First-principles data

| formula | case | theory | result |
|---|---|---|---|
| gaseous In(NCO)3 | name: tris(isocyanato)indium | ωB97X-D3(BJ) | In Hirshfeld charge 0.95 e; Hirshfeld charge on each isocyanato ligand -0.32 e |
| gaseous InClBr2⁻ | doublet, anion of: dibromochloroindium | ωB97X-D3(BJ) | In Hirshfeld charge 0.21 e; Cl Hirshfeld charge -0.41 e; per-atom Br Hirshfeld charge -0.40 e; integrated spin density on the In atom (Hirshfeld partitioning) 0.65; integrated spin density on the Cl atom (Hirshfeld partitioning) 0.10; spin population (Hirshfeld) of each bromine atom 0.12 |
| gaseous InCl2(OSiMe3)⁻ | doublet, anion of: dichloro(trimethylsiloxo)indium | ωB97X-D3(BJ) | In Hirshfeld charge 0.33 e; per-atom Cl Hirshfeld charge -0.39 e; Hirshfeld charge on the trimethylsiloxo ligand -0.54 e; integrated spin density on the In atom (Hirshfeld partitioning) 0.72; spin population (Hirshfeld) of each chlorine atom 0.10; Hirshfeld spin population on the trimethylsiloxo ligand 0.07 |
| gaseous In(NMe3) | name: (trimethylamine)indium | ωB97X-D3(BJ) | In Hirshfeld charge -0.15 e; Hirshfeld charge on the trimethylamine ligand 0.15 e; integrated spin density on the In atom (Hirshfeld partitioning) 0.90; Hirshfeld spin population on the trimethylamine ligand 0.1 |
| gaseous InH2(NiPr2)⁻ | doublet, anion of: (diisopropylamido)dihydridoindium | ωB97X-D3(BJ) | In Hirshfeld charge -0.01 e; stockholder (Hirshfeld) charge on each H atom attached solely to the central In -0.22 e; Hirshfeld charge on the diisopropylamido ligand -0.56 e; integrated spin density on the In atom (Hirshfeld partitioning) 0.71; unpaired spin population on each terminal H of the central In from Hirshfeld analysis 0.07; Hirshfeld spin population on the diisopropylamido ligand 0.16 |
| gaseous In(SH)2⁺ | singlet, cation of: bis(sulfanyl)indium | ωB97X-D3(BJ) | In Hirshfeld charge 0.84 e; Hirshfeld charge of each hydrosulphide ligand 0.08 e |
| gaseous In(OMe)2⁻ | singlet, anion of: dimethoxoindium | ωB97X-D3(BJ) | In Hirshfeld charge 0.06 e; Hirshfeld fragment charge of each methoxido ligand -0.53 e |
| gaseous InH(NMe3)⁺ | doublet, cation of: hydrido(trimethylamine)indium | ωB97X-D3(BJ) | In Hirshfeld charge 0.62 e; Hirshfeld partial charge on the terminal hydrogen bound to the central indium -0.07 e; Hirshfeld charge on the trimethylamine ligand 0.45 e; integrated spin density on the In atom (Hirshfeld partitioning) 0.69; Hirshfeld spin population on the terminal H atom bonded to the central In 0.21; Hirshfeld spin population on the trimethylamine ligand 0.1 |
| gaseous InCl2(NEt2)⁻ | doublet, anion of: dichloro(diethylamido)indium | ωB97X-D3(BJ) | In Hirshfeld charge 0.27 e; per-atom Cl Hirshfeld charge -0.42 e; net Hirshfeld charge on the diethylamide ligand -0.43 e; integrated spin density on the In atom (Hirshfeld partitioning) 0.64; spin population (Hirshfeld) of each chlorine atom 0.08; Hirshfeld spin population of the diethylamido group 0.19 |
| gaseous In(acac) | name: (acetylacetonato)indium | ωB97X-D3(BJ) | In Hirshfeld charge 0.31 e; Hirshfeld charge on the acac ligand -0.31 e |
| gaseous InBr3(C2H4)⁺ | doublet, cation of: tribromo(ethylene)indium | ωB97X-D3(BJ) | In Hirshfeld charge 0.59 e; lowest net atomic charge on Br from Hirshfeld population analysis -0.08 e; maximum Br partial atomic charge (Hirshfeld) 0.07 e; net charge on the bound ethylene molecule from Hirshfeld population analysis 0.35 e; integrated spin density on the In atom (Hirshfeld partitioning) 0.01; lowest spin population on an individual bromine atom from Hirshfeld analysis 0.00 |
| gaseous InCpCl2 | name: dichloro(cyclopentadienyl)indium | ωB97X-D3(BJ) | In Hirshfeld charge 0.60 e; Hirshfeld partial charge on the cyclopentadienyl (Cp) ligand -0.08 e; lowest net atomic charge on Cl from Hirshfeld population analysis -0.28 e; maximum Cl partial atomic charge (Hirshfeld) -0.25 e |
| gaseous InHI2⁺ | doublet, cation of: hydridodiiodoindium | ωB97X-D3(BJ) | In Hirshfeld charge 0.66 e; H Hirshfeld charge -0.02 e; per-atom I Hirshfeld charge 0.18 e; integrated spin density on the In atom (Hirshfeld partitioning) 0.01; integrated spin density on the H atom (Hirshfeld partitioning) 0.00; spin population (Hirshfeld) of each iodine atom 0.50 |
| gaseous InEtCl2⁻ | doublet, anion of: dichloro(ethyl)indium | ωB97X-D3(BJ) | In Hirshfeld charge 0.20 e; Hirshfeld (stockholder) charge of the coordinated ethyl group -0.30 e; per-atom Cl Hirshfeld charge -0.45 e; integrated spin density on the In atom (Hirshfeld partitioning) 0.68; ethyl ligand spin population from Hirshfeld analysis 0.19; spin population (Hirshfeld) of each chlorine atom 0.07 |
| gaseous InMe(Me-amd)⁻ | singlet, anion of: (N,N'-dimethylacetamidinato)(methyl)indium | ωB97X-D3(BJ) | In Hirshfeld charge -0.08 e; Hirshfeld charge on the CH₃ ligand -0.41 e; Hirshfeld charge on the N,N'-dimethylacetamidinato ligand -0.51 e |
| gaseous In(C5Me5)Me2 | name: dimethyl(pentamethylcyclopentadienyl)indium | ωB97X-D3(BJ) | In Hirshfeld charge 0.55 e; Hirshfeld charge on the pentamethylcyclopentadienyl ligand -0.20 e; lowest net Hirshfeld charge of an individual CH₃ ligand -0.19 e; most positive Hirshfeld charge of an individual coordinated methyl group -0.17 e |
| gaseous InH(OH)⁺ | singlet, cation of: hydrido(hydroxo)indium | ωB97X-D3(BJ) | In Hirshfeld charge 1.11 e; Hirshfeld partial charge on the terminal hydrogen bound to the central indium 0.02 e; Hirshfeld partial charge of the OH fragment -0.13 e |
| gaseous In(EtCp)Me | name: (ethylcyclopentadienyl)(methyl)indium | ωB97X-D3(BJ) | In Hirshfeld charge 0.35 e; total Hirshfeld charge of the C2H5C5H4 fragment -0.21 e; Hirshfeld charge on the CH₃ ligand -0.14 e; integrated spin density on the In atom (Hirshfeld partitioning) 0.54; Hirshfeld spin population on the ethylcyclopentadienyl ligand 0.19; Hirshfeld-partitioned spin population of the methyl fragment 0.28 |
| gaseous In(allyl)Me2⁻ | doublet, rearranged, anion of: (allyl)dimethylindium | ωB97X-D3(BJ) | In Hirshfeld charge 0.13 e; integrated spin density on the In atom (Hirshfeld partitioning) 0.72 |
| gaseous InFI⁻ | singlet, anion of: fluoroiodoindium | ωB97X-D3(BJ) | In Hirshfeld charge 0.02 e; F Hirshfeld charge -0.49 e; I Hirshfeld charge -0.53 e |
| gaseous InMe(OSiMe3) | name: methyl(trimethylsiloxo)indium | ωB97X-D3(BJ) | In Hirshfeld charge 0.48 e; Hirshfeld charge on the CH₃ ligand -0.12 e; Hirshfeld charge on the trimethylsiloxo ligand -0.36 e; integrated spin density on the In atom (Hirshfeld partitioning) 0.64; Hirshfeld-partitioned spin population of the methyl fragment 0.25; Hirshfeld spin population on the trimethylsiloxo ligand 0.11 |
| gaseous InH(NH2)2⁺ | doublet, cation of: diamidohydridoindium | ωB97X-D3(BJ) | In Hirshfeld charge 0.82 e; Hirshfeld partial charge on the terminal hydrogen bound to the central indium -0.04 e; lowest Hirshfeld group charge among the amido ligands -0.09 e; maximum amido ligand charge (Hirshfeld) 0.32 e; integrated spin density on the In atom (Hirshfeld partitioning) 0.02; Hirshfeld spin population on the terminal H atom bonded to the central In 0.00 |
| gaseous InCl2⁺ | singlet, cation of: indium dichloride | ωB97X-D3(BJ) | In Hirshfeld charge 1.02 e; per-atom Cl Hirshfeld charge -0.01 e |
| gaseous InH(OtBu)⁺ | singlet, cation of: (tert-butoxo)hydridoindium | ωB97X-D3(BJ) | In Hirshfeld charge 0.97 e; Hirshfeld partial charge on the terminal hydrogen bound to the central indium 0.00 e; Hirshfeld charge q(OtBu) 0.03 e |
| gaseous InCl(NEtMe) | name: chloro(ethylmethylamido)indium | ωB97X-D3(BJ) | In Hirshfeld charge 0.25 e; Cl Hirshfeld charge -0.40 e; q_Hirshfeld(NEtMe) 0.15 e; integrated spin density on the In atom (Hirshfeld partitioning) 0.01; integrated spin density on the Cl atom (Hirshfeld partitioning) 0.02; Hirshfeld spin on the ethylmethylamide ligand 0.97 |
| gaseous InCl3(NH3)⁻ | doublet, anion of: amminetrichloroindium | ωB97X-D3(BJ) | In Hirshfeld charge 0.27 e; per-atom Cl Hirshfeld charge -0.46 e; ammine ligand charge (Hirshfeld) 0.12 e; integrated spin density on the In atom (Hirshfeld partitioning) 0.61; spin population (Hirshfeld) of each chlorine atom 0.13; NH3 Hirshfeld spin population 0.00 |
| gaseous InF3⁻ | doublet, anion of: indium trifluoride | ωB97X-D3(BJ) | In Hirshfeld charge 0.35 e; per-atom F Hirshfeld charge -0.45 e; integrated spin density on the In atom (Hirshfeld partitioning) 0.78; spin population (Hirshfeld) of each fluorine atom 0.07 |
| gaseous InH3(py)⁺ | doublet, in loosely held pieces, cation of: trihydrido(pyridine)indium | ωB97X-D3(BJ) | In Hirshfeld charge 0.43 e; integrated spin density on the In atom (Hirshfeld partitioning) 0.74 |
| gaseous In(OAc)⁻ | doublet, anion of: (acetato)indium | ωB97X-D3(BJ) | In Hirshfeld charge -0.36 e; Hirshfeld charge on the acetato ligand -0.64 e; integrated spin density on the In atom (Hirshfeld partitioning) 0.94; Hirshfeld spin population on the acetato ligand 0.06 |
| gaseous InMe3(NCMe) | name: (acetonitrile)trimethylindium | ωB97X-D3(BJ) | In Hirshfeld charge 0.51 e; Hirshfeld partial charge on each Me ligand -0.24 e; Hirshfeld charge on the acetonitrile ligand 0.19 e |
| gaseous In(iPr-fmd)2 | name: bis(N,N'-diisopropylformamidinato)indium | ωB97X-D3(BJ) | In Hirshfeld charge 0.39 e; Hirshfeld charge on each N,N'-diisopropylformamidinato ligand -0.20 e; integrated spin density on the In atom (Hirshfeld partitioning) 0.71; Hirshfeld spin population on each N,N'-diisopropylformamidinato ligand 0.14 |
| gaseous InEtCl⁺ | singlet, cation of: chloro(ethyl)indium | ωB97X-D3(BJ) | In Hirshfeld charge 0.93 e; Hirshfeld (stockholder) charge of the coordinated ethyl group 0.16 e; Cl Hirshfeld charge -0.09 e |